[transition-state theory on r2SCAN+rVV10 (no better than guessing on published processes)] bare W(110) versus amorphous SiO2 with 4.1 OH per nm², initial uptake of dichlorobis(cyclopentadienyl)hafnium after the inhibitor aniline (100 Pa; a layer with a one-molecule gap in each cell wherever it stays), precursor at 10 Pa (remark: this method missed its lab check on sticking probabilities; first steps on ideal surfaces, not a film's selectivity; one patch of a glass that a learned potential made; the reference surface relaxed to a lower form; the slab has a lower form; this approach missed its lab check on selectivity; uptake on SiO2 may be too low; uptake on W(110) may be too high): log10 of the ratio of the uptake rate on W(110) to that on SiO2 at 250 °C = 3.0